- Ti3V2Hf3 in Immm: PBEsol ΔHf 0.16 eV/atom
- YTiNbIr2 in I-4m2: PET-OMAD-S (machine-learned potential) ΔHf -0.63 eV/atom
- CrN in I4/mmm, no. 139: WC (remark: doubtful: it includes the strain energy of another functional's geometry) ΔHf -0.81 eV/atom [experiment: CrN (Fm-3m): formation enthalpy -117.2 kJ/mol (298 K)]
- Al5PdY in P4/mmm, no. 123: HSE06 ΔHf -0.61 eV/atom
- Pt3S5Se5Ti2 in P3m1, no. 156: rev-vdW-DF2 ΔHf -0.76 eV/atom
- Mo2Se2Te4W in P3m1, no. 156: BEEF-vdW ΔHf -0.29 eV/atom
- ScAu4As2 in P42/mnm: MACE-MPA-0 (machine-learned potential) ΔHf -0.15 eV/atom
- Sr2Cd3GaSn4 in P-4m2: r²SCAN ΔHf -0.35 eV/atom
- Ag3Sr in R-3m, no. 166: r²SCAN ΔHf -0.18 eV/atom
- Ca3O9Sc4 in R3, no. 146: PBEsol ΔHf -3.38 eV/atom
- Cd2NiO3 in P-3m1, no. 164: LDA (remark: doubtful: it includes the strain energy of another functional's geometry) ΔHf -1.00 eV/atom
- La6FeCoC8 in P-1: HSE06 ΔHf -0.16 eV/atom
- chalcopyrite As2CdSi in I-42d, no. 122: SCAN ΔHf -0.17 eV/atom [experiment: formation enthalpy -74.5 kJ/mol]
- Ru7Ga3 in C2/m: r2SCAN+rVV10 ΔHf -0.02 eV/atom
- HfPt2Se4Te2 in Cm, no. 8: rev-vdW-DF2 ΔHf -0.60 eV/atom
- Cd4SSe4Sn in R3m, no. 160: rev-vdW-DF2 ΔHf -0.52 eV/atom
- Ag2Pt5V in I4/mmm, no. 139: r²SCAN ΔHf -0.26 eV/atom
- Hg3S2Se in P-4m2, no. 115, P-4m2 ordered phase, 44% dissimilar pairs: PET-OMat-S (machine-learned potential) ΔHf -0.14 eV/atom
- Cr5Nb in Cmmm, no. 65: PBEsol ΔHf 0.08 eV/atom
- AuInMn in I4mm, no. 107: PBEsol ΔHf 0.06 eV/atom
- Ba2ZrS2Te2 in I4/mmm: r²SCAN ΔHf -2.04 eV/atom
- Sc4In3Te in Cmmm: TM (remark: doubtful: it includes the strain energy of another functional's geometry) ΔHf -0.40 eV/atom
- Mo3Nb2W4 in P-3m1, no. 164: HSE06 (remark: doubtful: it includes the strain energy of another functional's geometry) ΔHf -0.05 eV/atom
- LuV2 in P6/mmm, no. 191: HSE06 ΔHf 0.43 eV/atom